1. Al1 Ga1 S2 (space group #140): r2SCAN density 3.170 g/cm³, mean distance to the nearest neighbour 2.433 Å, lattice constant a 7.556 Å, lattice constant c 5.901 Å, mean distance from the S site to its 2 nearest neighbours 2.261 Å
2. S6 Sb2 V1 (space group #146): r2SCAN+D3(BJ) density 3.988 g/cm³, mean distance to the nearest neighbour 2.403 Å, lattice constant a 6.197 Å, lattice constant c 18.29 Å, mean distance from the Sb site to its 4 nearest neighbours 2.581 Å
3. Mn2 Mo1 N1 (space group #187): r2SCAN density 8.207 g/cm³, mean distance to the nearest neighbour 2.158 Å, lattice constant a 2.695 Å, lattice constant c 7.073 Å, mean distance from the Mo site to its 12 nearest neighbours 2.741 Å
4. Al2 Ga4 In1 N7 (space group #160): r2SCAN density 5.532 g/cm³, mean distance to the nearest neighbour 1.934 Å, lattice constant a 3.203 Å, lattice constant c 55.32 Å, mean distance from the N site to its 4 nearest neighbours 1.968 Å
5. Al1 Cr1 F6 (space group #123), P4/mmm order with 33% unlike pairs: HSE06 density 3.134 g/cm³, mean distance to the nearest neighbour 1.832 Å
6. zincblende cuprous iodide: r2SCAN density 5.799 g/cm³, mean distance to the nearest neighbour 2.607 Å, lattice constant a 6.020 Å, mean distance from the I site to its 4 nearest neighbours 2.607 Å; vs measured: density 5.63 g/cm³ (298 K), a = 6.06 Å (zincblende)
7. Ni1 Ta5 (space group #123): r2SCAN density 15.85 g/cm³, mean distance to the nearest neighbour 2.778 Å, lattice constant a 3.259 Å, lattice constant c 9.503 Å, mean distance from the Ni site to its 8 nearest neighbours 2.725 Å
8. Ga1 Pd1 Zn2 Zr8 (space group #89): r2SCAN density 7.123 g/cm³, mean distance to the nearest neighbour 2.782 Å, lattice constant a 6.840 Å, lattice constant c 5.165 Å, mean distance from the Zn site to its 10 nearest neighbours 2.833 Å